First-principles data

Tersoff (force field) run on cubic ordered Si0.875Ge0.125 (space group P-43m, No. 215), +2.4% biaxial strain in the (001) plane, other dimensions held finished: energy difference ΔE with respect to the unstrained lattice = 14.64 meV per atom, avg. in-plane stress (+ = tension) = 4.600 GPa
SevenNet-l3i5 (machine-learned potential) run on monoclinic ordered Ge0.5Sn1.5SiN4 (space group C2, No. 5), -0.75% biaxial strain in the (001) plane finished: energy difference ΔE with respect to the unstrained lattice = 1.276 meV per atom, avg. in-plane stress (+ = tension) = -2.154 GPa
PET-OMat-S (machine-learned potential) run on Au2Ni3Sn2 (space group Cm), -2.4% uniaxial strain along [010], other dimensions held finished: energy difference ΔE with respect to the unstrained lattice = 4.992 meV per atom, σ_uniaxial (tensile > 0) = -4.053 GPa
MACE-MPA-0 (machine-learned potential) run on tetragonal ordered PbZr0.5Hf0.5O3 (space group P4mm, No. 99), -0.5% biaxial strain in the (001) plane finished: energy difference ΔE with respect to the unstrained lattice = 0.472 meV per atom, avg. in-plane stress (+ = tension) = -1.014 GPa
PBE+D3(BJ) run on rhombohedral Sb2Se2Te (space group R-3m, No. 166), +2% biaxial strain in the (0001) plane, other dimensions held finished: energy difference ΔE with respect to the unstrained lattice = 7.264 meV per atom, avg. in-plane stress (+ = tension) = 2.045 GPa
GGA-PBE run on monoclinic NaHSeO4 (sodium biselenate) (space group P2_1/c, No. 14), +1.2% uniaxial strain along [001] finished: energy difference ΔE with respect to the unstrained lattice = 0.109 meV per atom, σ_uniaxial (tensile > 0) = 0.288 GPa
GGA-PBEsol run on Ge5SiN8 (space group Pm), +1% biaxial strain in the (100) plane finished: energy difference ΔE with respect to the unstrained lattice = 2.642 meV per atom, avg. in-plane stress (+ = tension) = 3.467 GPa
PET-OMAD-S+D3(BJ) (machine-learned potential) run on tetragonal FeGa3 (iron trigallide) (space group P4_2/mnm, No. 136), -1% biaxial strain in the (001) plane finished: energy difference ΔE with respect to the unstrained lattice = 1.698 meV per atom, avg. in-plane stress (+ = tension) = -1.846 GPa
MACE-MPA-0 (machine-learned potential) run on GaAs (gallium monoarsenide), -1% uniaxial strain along [001] finished: energy difference ΔE with respect to the unstrained lattice = 0.428 meV per atom, σ_uniaxial (tensile > 0) = -0.587 GPa
r2SCAN+D3(BJ) run on rhombohedral Sb2S3 (diantimony trisulfide) (space group R-3m, No. 166), +1.2% biaxial strain in the (0001) plane finished: energy difference ΔE with respect to the unstrained lattice = 2.420 meV per atom, avg. in-plane stress (+ = tension) = 1.343 GPa
GGA-PBEsol run on rhombohedral ordered Hg0.5Zn0.5S0.5Se0.5 (space group R3m, No. 160), -3.6% uniaxial strain along [0001], other dimensions held finished: energy difference ΔE with respect to the unstrained lattice = 11.62 meV per atom, σ_uniaxial (tensile > 0) = -4.217 GPa
rigid-ion Morse (force field) run on B-type Sc2O3 (space group C2/m), +4.5% uniaxial strain along [001] (remark: doubtful: it relaxed to a cell whose proportions differ from the given one's by over 8%) finished: energy difference ΔE with respect to the unstrained lattice = 16.78 meV per atom, σ_uniaxial (tensile > 0) = 8.925 GPa
revPBE+D3(BJ) run on fluorite calcium difluoride, +3% uniaxial strain along [001] finished: energy difference ΔE with respect to the unstrained lattice = 5.337 meV per atom, σ_uniaxial (tensile > 0) = 3.951 GPa
SevenNet-l3i5 (machine-learned potential) run on MoRe3S4Te4 (space group R3m), +3% biaxial strain in the (0001) plane, other dimensions held finished: energy difference ΔE with respect to the unstrained lattice = 13.65 meV per atom, avg. in-plane stress (+ = tension) = 3.116 GPa
SevenNet-0 (machine-learned potential) run on tetragonal Fe2PtMn9 (space group P4/mmm, No. 123), +3% uniaxial strain along [100] finished: energy difference ΔE with respect to the unstrained lattice = 1.392 meV per atom, σ_uniaxial (tensile > 0) = 1.358 GPa
MACE-MPA-0 (machine-learned potential) run on hexagonal K6ZnS4 (space group P6_3mc, No. 186), +1.5% uniaxial strain along [11-20] finished: energy difference ΔE with respect to the unstrained lattice = 0.661 meV per atom, σ_uniaxial (tensile > 0) = 0.474 GPa
GGA-PBEsol run on zinc-blende ZnS (space group F-43m, No. 216), +1.5% biaxial strain in the (001) plane finished: energy difference ΔE with respect to the unstrained lattice = 2.475 meV per atom, avg. in-plane stress (+ = tension) = 1.322 GPa
PET-OMat-S (machine-learned potential) run on rhombohedral Hf2W2C3 (space group R-3m, No. 166), +1% uniaxial strain along [0001] finished: energy difference ΔE with respect to the unstrained lattice = 1.119 meV per atom, σ_uniaxial (tensile > 0) = 2.895 GPa
GGA-PBE run on rhombohedral ordered In0.5Al0.5Sb (space group R3m, No. 160), -1% uniaxial strain along [0001] finished: energy difference ΔE with respect to the unstrained lattice = 0.830 meV per atom, σ_uniaxial (tensile > 0) = -0.748 GPa
PET-OMat-S (machine-learned potential) run on In2GaAsSb2 (space group P3m1), -1% uniaxial strain along [1-100] finished: energy difference ΔE with respect to the unstrained lattice = 0.523 meV per atom, σ_uniaxial (tensile > 0) = -0.542 GPa
MACE-MPA-0 (machine-learned potential) run on monoclinic W5Mo2 (space group C2/m, No. 12), -1.6% biaxial strain in the (010) plane finished: energy difference ΔE with respect to the unstrained lattice = 14.93 meV per atom, avg. in-plane stress (+ = tension) = -9.745 GPa
PBE+D3(BJ) run on Ge2CO2, 2D sheet, +1.5% biaxial strain in its plane finished: energy difference ΔE with respect to the unstrained lattice = 4.645 meV per atom, mean normal membrane stress (tension positive) = 2.548 N/m
SevenNet-l3i5 (machine-learned potential) run on hexagonal SmCo2Al3 (space group P6/mmm, No. 191), +1.5% biaxial strain in the (0001) plane finished: energy difference ΔE with respect to the unstrained lattice = 3.861 meV per atom, avg. in-plane stress (+ = tension) = 2.473 GPa
DFT-LDA run on ordered Ge0.5Sn0.5Se2, 2D sheet, +1.6% biaxial strain in its plane finished: energy difference ΔE with respect to the unstrained lattice = 5.363 meV per atom, mean normal membrane stress (tension positive) = 1.415 N/m